Simulation summary

At the rev-vdW-DF2 level, the band of the O-H stretch of weakly hydrogen-bonded OH bonded to Si (the higher in wavenumber of 2 such; 2 modes per cell) at the reacting site before the step O-H* + Mo(NMe2)4 → O-Mo(NMe2)3* + HNMe2 on (101)-oriented alpha-cristobalite SiO₂ with 4.9 Q3 Si-OH surface sites per nm² (supercell cross-section 1.6 nm²) (remark: not checked against measurements) shows an out-of-plane IR intensity per cell of 5.0 km/mol.